A freestanding sheet of HfTaS2Te2 [P2/m] (1-layer) was studied in DFT (LDA), where its WF equals 4.89 eV.